Simulation summary

According to r²SCAN+rVV10, the (0001) surface plane of D019 Mg0.25Cd0.75 has a surface energy of 0.7 J/m2. At the r²SCAN level, In2SiF6 (Fm-3m) shows an energy above competing phases of 23 meV/atom. According to r²SCAN+rVV10, Zn11Fe4PtI32 (P1) has a largest atomic moment of 3.43 μB, a magnetisation of 0.00 T and a lead of parallel spins over the best other order of -30 meV per magnetic atom. At the r²SCAN level, Y2Bi12SnRuO24 (R-3) shows a bulk modulus of 63 GPa. At the r²SCAN level, BaPbScTaO6 (R3m) shows a formation energy of -3.0 eV/atom. At the r²SCAN+rVV10 level, the (101) surface plane of Ac3AgS2 (Cmcm) shows a surface energy of 0.8 J/m2. At the r²SCAN level, ZrSn3O8 (Cmmm) shows a volume of 12 Å³/atom. At the r²SCAN+rVV10 level, the (0001) surface plane of NaTh2Ga2Ge2N2 (P-3m1) shows a surface energy of 0.5 J/m2. At the r²SCAN+rVV10 level, the (010) surface of K4SiSe2S2 (P21212) (remark: perhaps lowered by a distortion) shows a surface energy of 0.3 J/m2. According to r²SCAN+U, BaCoO2 (Cmmm) has a magnetic moment of 0.0 μB/atom. According to r²SCAN, Sc2Co3Si5 (C2/c) has a volume of 14 Å³/atom. According to r²SCANh, La8Ga16O35Te (Cm) has a magnetic moment of 0.0 μB/atom. At the r²SCAN level, LaYCoAlO6 (Pc) shows a formation energy of -3.1 eV/atom. According to r²SCAN, LiMg3Zr4N8 (P-4m2) has a largest atomic moment of 0.23 μB, a magnetisation of 0.05 T, a size of the spin polarisation at Fermi level of 55 % and a lead of parallel spins over the best other order of 6 meV per magnetic atom. According to r²SCAN, KTaO2 (P63/mmc) has a bulk modulus of 163 GPa. According to r²SCAN, FeGa (R-3m) has a shear modulus of 53 GPa and a Young's modulus of 140 GPa. At the GGA-PBEsol level, La3SbTe3 (R3c) shows a bulk modulus of 59 GPa. At the r²SCAN+rVV10 level, a neutral S vacancy in Li4Sr3Mg2Sb2S4 (P-3m1) (S-rich) shows a formation energy of 5.2 eV. At the r²SCAN level, PrPt5 (P6/mmm) (remark: 4f moments left out) shows a magnetic moment of 0.0 μB/atom. According to r²SCAN, ScAlO3 (R3c) has a density of 4.08 g/cm³ and a cohesive energy of 6.76 eV/atom. Measurements on ScAlO3 (perovskite, Pnma) find a density of 4.28 g/cm³. According to r²SCANh, CuZn7Al7GeP8S8 (R3m) has a calculated band gap with spin-orbit coupling of 1.45 eV, a density of 3.37 g/cm³ and an energy above competing phases of 23 meV/atom. According to r²SCAN, Cu2Nb4O11 (C2/c) has a volume of 12 Å³/atom. According to DD-RSH-CAM with spin-orbit coupling, Rb3Ca2F7 (I4/mmm) has a calculated band gap of 12.5 eV. At the r²SCAN+rVV10 level, K6Na3Al3Sb2As4 (Ibam) shows a shear modulus of 15 GPa and a Young's modulus of 37 GPa. At the HSE level, CeAl2N3 (Cmc21) shows a calculated least direct gap of 2.19 eV and a calculated band gap with spin-orbit coupling of 2.12 eV. At the r²SCAN level, the (101) surface of Cu3Ga4Se8 (P-4) (remark: on the Se side of (101), with the saddle 0.47 eV below the gas) shows a barrier to splitting gaseous H2O in r2SCAN of 0.00 eV. According to HSE06, as a correction to r²SCAN+rVV10, the (0001) surface plane of CsLuTe2 (P63/mmc) (remark: about 3.3 eV more on a face of like energy) has an ionisation energy by HSE06 of 1.65 eV and an electron affinity by HSE06 at the most stable face of -0.32 eV. At the r²SCAN+rVV10 level, HgMo2Te4 (P-3m1) shows a shear modulus of 23 GPa and a Young's modulus of 57 GPa. According to r²SCAN+rVV10, the (100) surface plane of AcCuSb2 (P4/nmm) has a surface energy of 1.0 J/m2. According to r²SCAN, the (118) surface of Hf2ZrTi2Os5Ir5Al5 (I-4m2) (remark: may be polar) has a surface energy of 2.8 J/m2. According to r²SCAN, NiZr3Te6 (P-31m) has a magnetic moment of 0.1 μB/atom. At the r²SCAN+rVV10 level, CsCo4Ge3 (P4/mmm) shows a volume of 19 Å³/atom.